formula  case  method  remark  result
*Si(CH₃)₂(OC(CH₃)(CHC(CH₃)(O))) → *acac + *Si(CH₃)₂ step on copper (111)  acac: acetylacetonate  optB88-vdW//rev-vdW-DF2  not checked against measurements  Δ_rE for separately adsorbed species 0.80 eV
bare zinc-blende ZnS(110)  etch step HF(g) → F (on 1 Zn) + H (on 1 S), with the surface's Zn-S parted (HF splitting its H-F bond, starting over Zn and S), 1.22 nm² cell  HSE06-D3(BJ)//r²SCAN+rVV10  not checked against measurements; the product is barely a minimum  ΔE_rxn (separated reactants → product) 0.44 eV
α-cristobalite SiO₂(101) with a single-silanol density of 4.9 nm⁻²  reaction Ta-O-H* + GaMe3 → Ta-O-GaMe2* + CH4 (next cycle's ligand exchange; following O-H* + TaCl5 → O-TaCl4* + HCl and then O-TaCl4* + H2O → O-TaCl3(OH)* + HCl and then O-TaCl3(OH)* + H2O → O-TaCl2(OH)2* + HCl and then O-TaCl2(OH)2* + H2O → O-TaCl(OH)3* + HCl and then O-TaCl(OH)3* + H2O → O-Ta(OH)4* + HCl; the grafted Ta is bonded to one O and one OH of the surface), periodic cell with a 1.63 nm² cross section  HSE06-D3(BJ)//r²SCAN+rVV10  not checked against measurements; other bonds change too  ΔE from infinitely separated reactants to infinitely separated products -1.68 eV; energy of reaction with all products still adsorbed, relative to the isolated reactants -1.89 eV; E_des of the gas-phase product 0.21 eV
a-SiBCN (8 at.% H, Si₂₈B₂₄N₅₄C₈H₁₀ supercell)  reaction B-N + HBr → B-Br + H-N of one molecule with one B-N bond, at one 1.47 Å bond selected for low product energy, attacked B coordinated by 3 N, leaving N by 3 B, B–N–B angles of 96° and 118° to the breaking bond  rev-vdW-DF2 on r²SCAN+rVV10 geometries  the same calculation in r2SCAN+rVV10 missed its lab check on reaction energies; the glass is a bond-switching model; this glass's gap and easiest reactions may be those of defects; the attacked bond doesn't fully break  overall reaction energy from the free gas molecule and guest-free glass to the product (negative if downhill) -1.86 eV
amorphous Si₃N₄ slab bearing 4.3 NH₂ and 4.3 NH per square nanometer of surface  etch step (*N)2(*NH)Si(NH2) + HF(g) + HF(g) → (*N)2(*NH)SiF + HF(g) + NH3(g) (HF replacing NH2, with a second HF as the proton's relay), Si center with Si-N distances of 1.71, 1.71, 1.81 and 1.85 Å before reaction, 1.71 Å bond cleaved, 1.16 nm² simulation cell  RPBE//r²SCAN+rVV10  not checked against measurements; its edge-sharing tetrahedra may be unusually reactive; one patch of a glass that a learned potential made; one site of one small amorphous model; the surface is metastable, as it has a lower form  relative energy of the separated products (separated reactants = 0) -1.11 eV
amorphous In2O3  reaction In-O + HCl → In-Cl + H-O of one molecule with one In-O bond, at one 2.21 Å bond picked for a low transition state, with the attacked In bonded to 5 O, and the leaving O to 4 In at angles of 91°, 97° and 155° to the bond  PBE0-D3(BJ) on r²SCAN+rVV10 geometries  the same calculation in r2SCAN+rVV10 missed its lab check on reaction energies; a learned potential made the glass; other bonds change too; the search is unsure in glasses with a metal; the molecule falls apart with no barrier; includes a lasting rearrangement of the glass  overall reaction energy from the free gas molecule and guest-free glass to the product (negative if downhill) -0.36 eV
Al(iPr-amd)(C₂H₅)* → Al(C₂H₅)* + iPr-amd* on Al-terminated NiAl(100)  iPr-amd: N,N'-diisopropylacetamidinate  RPBE//rev-vdW-DF2  this method puts whole depositions too far uphill  Δ_rE for separately adsorbed species -1.24 eV
H-terminated Ge(110) (one H per surface Ge atom)  etch step (*Ge)(*GeH)2GeH + H(g) → Ge-H-Ge, with the radical bridging the two atoms whose bond has parted (H• breaking the Ge-Ge chain bond), periodic slab with a lateral area of 1.36 nm²  HSE06-D3(BJ)//r²SCAN+rVV10  not checked against measurements  ΔE (separated reactants → product) -0.45 eV
hydroxylated α-Al₂O₃(0001) with 15.3 bridging OH/nm²  reaction O-H* + (O)2SiHCl* → (O)3SiH* + HCl (later ligand exchange; following O-H* + SiHCl3 → O-SiHCl2* + HCl and then O-H* + O-SiHCl2* → (O)2SiHCl* + HCl; the grafted Si is bonded to two O of the surface), 1.37 nm² slab cell  rev-vdW-DF2//r²SCAN+rVV10  not checked against measurements  overall reaction energy, products separated 0.81 eV
reaction Ti(NH2)CpCl3* → Ti(HCl)Cp(NH)Cl2* on N/Ti-terminated TiN(100)  -  rev-vdW-DF2  this method puts whole depositions too far uphill; a bond is so stretched that an adsorbate may be little more than its pieces  Δ_rE for separately adsorbed species 1.72 eV
bare InAs(110)  etch step (*As)2(*AsF)InF → the surface without it + InF(g) (InF leaving; once the site has reacted with 1 F2), 1.57 nm² cell  r²SCAN+rVV10  not checked against measurements; it's only for a move to another site  surface reaction energy before product desorption 0.78 eV
cyclo[CH(O)CH₂CH₂CHCHCH₂CH₂CH]_ad + O_ad → cyclo[CCH(O)CH₂CH₂CHCHCH₂CH₂]_ad + OH_ad on the (100) surface of Rh  -  RPBE//rev-vdW-DF2  not checked against measurements  Δ_rE for separately adsorbed species -0.75 eV